Simulation summary

HSE06 on r2SCAN geometries run on amorphous 2:1:1 indium-gallium-zinc oxide, O atom (bonded to 3 In and 1 Zn; 2.78 Å from the defect) at an O vacancy (charge +2; the missing O was bonded to 2 In, 1 Ga and 1 Zn; nearest metals In at 2.1 Å, Ga at 2.4 Å, In at 2.7 Å, Zn at 2.7 Å and In at 3.5 Å) (remark: such values missed their lab check; a learned potential made the glass; the sign means little, as η is near 1) finished: NQCC C_Q for ¹⁷O = 2.09 MHz
G₀W₀@r2SCAN + r2SCAN relaxation energies run on CuAu-ordered Ga0.5Al0.5As in P-4m2, Nb_{Al}, chemically ordered alloy (remark: less sure for a partly filled d or f shell; a charge may not be stable; not converged with the cell's size; not checked against measurements) finished: (2+/+) defect level above the top of the valence band = 0.27 eV
r2SCAN on HSE06 geometries run on monoclinic hafnium dioxide, (O_{i} + Nb_{Hf}) complex, charge -2, spin 1/2, about C1 symmetry, nucleus: O with 2 Hf at 2.02 to 2.10 Å and 1 Nb at 2.05 Å, 2.05 Å from the atom with the most spin finished: CQ(¹⁷O) = -1.72 MHz, net unpaired spin inside the atomic Voronoi polyhedron = 0.038 electrons
RPBE at r2SCAN's lattice run on zinc-blende GaP in F-43m, Cd on Ga's site next to O on P's site, charge 0, C3v symmetry, local vibrational mode: the only one, in a phonon gap (remark: its lab check passed, but had no case like this) finished: harmonic vibrational frequency (64-site supercell, single k-point) = 283 cm⁻¹